- Na₂AuP (space group Cmcm), [001] axis strained by +1%, remaining dimensions unchanged: PBE calculated minimum direct energy gap 0.355 eV